First-principles data

## RuB₂(001) on rhombohedral MoS₂(0001)
r2SCAN+rVV10 results
remark: this method failed a lab check: work of separation
W_sep: 1.43 J m⁻²